Simulation summary

RhBi2 (space group P21/c) by MACE-MPA-0 (machine-learned potential) -> formation energy -0.2 eV/atom
TiVN (100) surface (space group P4/nmm, no. 129), 6.0 Å thick film by PBEsol -> density of states within about 0.2 eV of the Fermi level 0.804 states/eV per atom
Fe₄Co₅ (110) surface (space group I4/mmm, no. 139), 11.9 Å thick film by PBEsol -> calculated band gap 0.0 eV
ZrNiCuAl (space group P6̄m2, no. 187), Hf at the Zr position (Hf_Zr) (8-fold site), substitution level 1/8 by HSE06 (remark: doubtful: it includes the strain energy of another functional's geometry) -> substitution energy 0.1 eV
WV₂IrO₈ (010) surface (space group Imm2, no. 44), 9.9 Å thick film by HISS -> largest spin moment on one atom 1.397 μB
Zr₂PdAl (space group P4/mmm, no. 123) by r2SCAN -> volume 19 Å³/atom
NaVF4 (space group P21/c), (001) surface, 7.3 Å film by PBEsol -> largest spin moment on one atom 1.620 μB
Lu2Te3 (space group Fddd), (001) surface, 12.6 Å film by HSE06 -> electron affinity 3.6 eV
Y₂Cr₂CSi₂ (100) surface (space group C2/m, no. 12), 12.8 Å thick film by r2SCAN (remark: doubtful) -> work function 3.7 eV
SrBiAsO5 (space group P-1), neutral As vacancy, 32-atom cell, from the pure elements by HSE06 -> formation energy 8.2 eV
triclinic copper tungstate, Sc at the W position (Sc_W), substitution level 1/4 by HSE06 (remark: not the ground state) -> lattice constant a 4.696 Å, lattice constant b 4.936 Å, lattice constant c 5.820 Å, mean distance from the doped site to its 6 nearest neighbours 2.138 Å, change in volume per atom -2.771 %
K3ZnF6 (space group P-1), O substituting for F (site 1 of 3), 1 in 18 by PBEsol -> substitution energy 2.1 eV